First-principles data

orthorhombic Ti<sub>3</sub>W (space group Cmcm, orthorhombic); HSE06 (remark: doubtful: it relaxed to a cell whose proportions differ from the given one's by over 8%); DOS within ~0.2 eV of E<sub>F</sub> 0.739 states/eV per atom
TaWPt6 (space group P-6m2); HISS+SOC; DOS within ~0.2 eV of E<sub>F</sub> 0.251 states/eV per atom
LaPd2Ag3 (space group P6/mmm); r2SCAN; DOS within ~0.2 eV of E<sub>F</sub> 0.302 states/eV per atom; direction-averaged ω<sub>p</sub> 3.797 eV; intraband plasma energy for polarisation parallel to the basal plane 3.218 eV; Drude plasma frequency for light polarized along c 4.748 eV; orientationally averaged ρλ figure of merit 23.75 10⁻¹⁶ Ω m²; resistivity–mean free path product in the basal plane 30.23 10⁻¹⁶ Ω m²
ZrPt6Al (space group P4/mmm); rMS-RPBEl; DOS within ~0.2 eV of E<sub>F</sub> 0.491 states/eV per atom
monoclinic Hf<sub>2</sub>MoVN<sub>2</sub> (space group Pm, monoclinic); r2SCAN; DOS within ~0.2 eV of E<sub>F</sub> 0.547 states/eV per atom; direction-averaged ω<sub>p</sub> 3.446 eV; orientationally averaged ρλ figure of merit 16.46 10⁻¹⁶ Ω m²
cubic YZn<sub>4</sub>Ag (space group F-43m, cubic), cell parameters taken from YPd<sub>4</sub>Ag; LDA; DOS within ~0.2 eV of E<sub>F</sub> 0.540 states/eV per atom
orthorhombic TaTiN<sub>2</sub> (space group Pmn2<sub>1</sub>, orthorhombic), cell parameters taken from TaWN<sub>2</sub>; r2SCAN; DOS within ~0.2 eV of E<sub>F</sub> 0.584 states/eV per atom
tetragonal NbPt (space group P4/mmm, tetragonal); PBEsol; DOS within ~0.2 eV of E<sub>F</sub> 0.576 states/eV per atom; average Fermi velocity 6.309 10⁵ m/s; isotropic shear modulus μ (Hill approximation) 128.8 GPa; Hill Young's modulus E<sub>H</sub> 331.4 GPa; C11 475.6 GPa; C12 96.68 GPa
trigonal La<sub>2</sub>YO<sub>3</sub> (space group P-3m1, trigonal); PBEsol; DOS within ~0.2 eV of E<sub>F</sub> 0.454 states/eV per atom; isotropic shear modulus μ (Hill approximation) 78.34 GPa; Hill Young's modulus E<sub>H</sub> 198.7 GPa; C11 242.4 GPa; C12 71.82 GPa; C13 113.3 GPa
monoclinic Ge<sub>2</sub>S<sub>3</sub> (space group C2/m, monoclinic); r2SCAN+rVV10; DOS within ~0.2 eV of E<sub>F</sub> 0.299 states/eV per atom
tetragonal FeCu<sub>2</sub>Al<sub>4</sub> (space group I4/mmm, tetragonal); HSE06; DOS within ~0.2 eV of E<sub>F</sub> 0.361 states/eV per atom
monoclinic Y<sub>2</sub>ZnAl<sub>6</sub> (space group C2/m, monoclinic); PBEsol (remark: doubtful: it relaxed to a cell whose proportions differ from the given one's by over 8%); DOS within ~0.2 eV of E<sub>F</sub> 0.301 states/eV per atom; isotropic shear modulus μ (Hill approximation) 51.72 GPa; Hill Young's modulus E<sub>H</sub> 128.2 GPa; ν (Hill average) 0.240; isotropic aggregate V<sub>P</sub> 6.159 km s⁻¹; S-wave velocity of the polycrystalline material 3.603 km s⁻¹